DFT results

Formula, Symmetry, Case, Method, Remark, Result
(11-2) C10H8Br4CdN2 surface, P21/c, "terminated by Br (out of HBr2) over C3H3Br (out of C5H4Br), C2NH2 (out of C3NH2), CdC3H2Br (out of CdC4H2Br2), C2NH (out of C3NH2), C5H3Br (out of C5H4Br) and N, from the bulk band edges", HSE06, -, ionisation energy 6.99 eV
NaPb2IO6, P21/c, "(001) surface, ending in Pb over O, from the bulk band edges", HSE06, -, ionisation energy 6.28 eV
Tm6Ni2Ga, Immm, "(100) surface, ending in Tm over Tm and Tm2Ni2Ga", r2SCAN, -, mean in-plane tensile surface stress 0.0 N/m
indium phosphide, -, "migration of the Mo interstitial, singly positive, unpaired electrons: 5", RPA+ on HSE06's orbitals, The test that the top is a first-order saddle didn't settle, three-dimensional diffusion barrier 1.01 eV
calcium gallate, P21/c, "V(O) (q = 0), 4e site (0.14, 0.74, 0.07), under O-rich conditions", r2SCAN, -, unrelaxed defect formation energy 4.93 eV; net moment change 0.0 Bohr magnetons
(001) La6Ge2Te3Se surface, C2/m, terminated by half a layer of Se over La, r2SCAN+rVV10, -, γ_surf 1.04 J m⁻²
(100) ZnMnAl4Se8 surface, P-4, "terminated by Se over Se (out of 3 Se) and ZnAl2, from the bulk band edges", HSE06, -, ionisation energy 7.39 eV
rhombohedral lanthanum aluminate, -, Si(Al)-Sr(La), HSE06, -, pairing energy (positive = bound) for Si(Al) (q = +1) + Sr(La) (q = 0) ⇌ (Si(Al)–Sr(La)) (q = +1) 0.04 eV; pairing energy (positive = bound) for Si(Al) (q = +1) + Sr(La) (q = -1) ⇌ (Si(Al)–Sr(La)) (q = 0) 0.13 eV
Cu2MgO4, I41/a, "Mg on Cu's site, in equilibrium with the phases into which the crystal would decompose", r2SCAN with HSE06 band edges, -, defect formation energy E^f for a mid-gap Fermi level 2.36 eV
1T-HfS2, P-3m1, "P on S's site, in the growth that favours it most", r2SCAN+rVV10 with HSE06 band edges, -, defect formation energy E^f for a mid-gap Fermi level 1.56 eV
NASICON-type NaHf2(AsO4)3, -, "V(As) (q = 0), in the arsenic-rich limit", r2SCAN, -, defect formation enthalpy ΔH_f 9.57 eV
(010) iridium diphosphide surface, P21/c, "terminated by P over Ir, from the bulk band edges", HSE06, -, ionisation energy 6.10 eV